DFT results

| crystal | symmetry | method | result |
|---|---|---|---|
| Tl3U2NpS6 | #12 | r²SCAN+rVV10 | Bader volume averaged over Tl sites 30.2 Å³; Bader volume averaged over U sites 21.1 Å³; Bader volume averaged over Np sites 21.2 Å³; Bader volume averaged over S sites 28.3 Å³ |
| SrTeSe2 | #36 | r²SCAN+rVV10 | a-axis electron effective mass 0.25 m_0; electron effective mass along c 0.46 m_0; effective mass of electrons along the crystallographic b axis 3.4 m_0 |
| ScNi2RhB | P4/mmm | DFT (r2SCAN) | Bader volume averaged over Sc sites 10.2 Å³; Bader volume averaged over Ni sites 13.3 Å³; Bader volume averaged over Rh sites 18.0 Å³; Bader volume averaged over B sites 7.1 Å³ |
| La2PtIn8 | #123 | DFT (r2SCAN) | calculated band gap with SOC 0.00 eV |
| BaRhSb2 | #63 | r²SCAN+rVV10 | EFG tensor eigenvalue Vzz for Ba 1.70 ×10²¹ V/m²; EFG asymmetry parameter η at the Ba site 0.83; absolute value of the nuclear quadrupole coupling constant of barium 9.72 MHz; highest zero-field quadrupole resonance frequency of the Ba nuclei 5.39 MHz; EFG tensor eigenvalue Vzz for Rh -3.94 ×10²¹ V/m²; EFG asymmetry parameter η at the Rh site 0.51 |
| Sr2Pd | #62 | DFT (r2SCAN) | Im ε_inter at ħω = 0.5 eV 45; Im ε_inter at ħω = 0.75 eV 37; Im ε_inter at ħω = 1 eV 36; Im ε_inter at ħω = 1.25 eV 31; Im ε_inter at ħω = 1.5 eV 19; Im ε_inter at ħω = 2 eV 8.0 |
| Ca3Cu2Si3 | #63 | DFT (r2SCAN) | Ca 3d contribution to N(EF) in states per eV per Ca atom 0.34; Cu 3d contribution to N(EF) in states per eV per Cu atom 0.12; Si 3p contribution to N(EF) in states per eV per Si atom 0.60 |
| NiIr | C2/m | DFT (r2SCAN) | bulk modulus K 271 GPa |
| KAu(SeO4)2 | C2/m | DFT (r2SCAN) | effective mass of electrons along the crystallographic b axis 0.68 m_0; me* (11° from a*) 8.6 m_0 |
| CrPaSe4 | #15 | DFT (r2SCAN) | atomic volume 23 Å³ per atom |
| PuHIBr | #160 | r²SCAN+rVV10 shifted to the HSE06 gap | static refractive index n(0) 2.11; high-frequency dielectric constant 4.43; optical constant n at 589 nm 2.17; optical birefringence (λ → ∞) 0.085; birefringence at a wavelength of 589 nm 0.133; Abbe no. 18 |
| Pt3AuSn6 | #166 | DFT (r2SCAN) | average QTAIM charge of Pt -1.22 e; average QTAIM charge of Au -0.59 e; average QTAIM charge of Sn 0.71 e |
| ScCoBC | #129 | DFT (r2SCAN) | EFG tensor eigenvalue Vzz for C -2.11 ×10²¹ V/m²; EFG asymmetry parameter η at the C site 0.00 |
| HfPt6Sn | P4/mmm | DFT (r2SCAN) | modulus of rigidity (G) 82.1 GPa; modulus of elasticity 220 GPa; negative ratio of transverse to axial strain 0.34; density ρ 18.8 g/cm³; hydrostatic bulk modulus 230 GPa; universal elastic anisotropy (AU) 0.25 |
| Au2Zn | #63 | DFT (r2SCAN) | Au 5d contribution to N(EF) in states per eV per Au atom 0.060; Zn 3d contribution to N(EF) in states per eV per Zn atom 0.005 |
| La3IrGa3Sn2 | P-62m | DFT (r2SCAN) | L* (CIELAB colour) 76; redness (a*) 2; b* -2; chroma in the CIE L*a*b* colour space 3 |
| Ni2PtSe6 | #12 | r²SCAN+rVV10 | minimum Ni–Se interatomic distance 2.38 Å; minimum Pt–Se interatomic distance 2.49 Å |
| La2Rh3Si | #166 | DFT (r2SCAN) | atomic volume 19 Å³ per atom |
| KThCl5 | C2/c | r²SCAN+rVV10 shifted to the HSE06 gap | static refractive index n(0) 1.68; high-frequency dielectric constant 2.83; optical constant n at 589 nm 1.71; optical birefringence (λ → ∞) 0.052; birefringence at a wavelength of 589 nm 0.057; Abbe no. 38 |
| Ti4RhIr2 | #166 | DFT (r2SCAN) | ρλ along the worst axis 15.4 ×10⁻¹⁶ Ω m² |
| Ca2Au3ZnGa4 | #115 | DFT (r2SCAN) | Bader volume averaged over Ca sites 14.4 Å³; Bader volume averaged over Au sites 27.6 Å³; Bader volume averaged over Zn sites 17.3 Å³; Bader volume averaged over Ga sites 17.5 Å³ |
| La2NiSnO6 | #14 | r²SCAN+U | occupation n_5s per Sn atom 0.6; occupied Sn 5s band centre relative to the VBM -6.69 eV; occupation n_5p per Sn atom 0.8; occupied Sn 5p band centre relative to the VBM -4.02 eV; occupation n_2p per O atom 4.9; occupied O 2p band centre relative to the VBM -2.27 eV |
| HfCr3Ge2 | #194 | DFT (r2SCAN) | L* (CIELAB colour) 78; redness (a*) 1; b* 2; chroma in the CIE L*a*b* colour space 3 |
| Ca2MgPd3Ga4 | P-4m2 | DFT (r2SCAN) | Im ε_inter at ħω = 0.5 eV 106; Im ε_inter at ħω = 0.75 eV 47; Im ε_inter at ħω = 1 eV 31; Im ε_inter at ħω = 1.25 eV 25; Im ε_inter at ħω = 1.5 eV 15; Im ε_inter at ħω = 2 eV 7.2 |
| Ti2Ni2Pt | P4/mbm | DFT (r2SCAN) | ε1 at 633 nm 9.6; imaginary permittivity ε″ at 633 nm 19 |
| Sc7C2Bi3 | #65 | DFT (r2SCAN) | g(EF) 0.46 per eV per atom |
| La2GeTe | #59 | r²SCAN+rVV10 | Bader volume averaged over La sites 24.4 Å³; Bader volume averaged over Ge sites 38.5 Å³; Bader volume averaged over Te sites 42.8 Å³ |
| LiTl3Te2S6 | #12 | hybrid DFT (HSE06) | calculated VBM–CBM gap 0.6 eV |
| YMg3Pt | #11 | DFT (r2SCAN) | L* (CIELAB colour) 84; redness (a*) -2; b* 5; chroma in the CIE L*a*b* colour space 5 |
| Cs3Ga3V4O16 | #2 | DFT (r2SCAN) | occupation n_5p per Cs atom 5.9; occupied Cs 5p band centre relative to the VBM -6.05 eV; occupation n_4s per Ga atom 0.5; occupied Ga 4s band centre relative to the VBM -5.49 eV; occupation n_4p per Ga atom 0.7; occupied Ga 4p band centre relative to the VBM -3.61 eV |
| BaYbPBr | #160 | hybrid DFT (HSE06) | calculated VBM–CBM gap 1.0 eV |
| clinokurchatovite (CaMgB2O5) | - | DFT (r2SCAN) | average QTAIM charge of Ca 1.64 e; average QTAIM charge of Mg 1.77 e; average QTAIM charge of B 2.42 e; average QTAIM charge of O -1.65 e |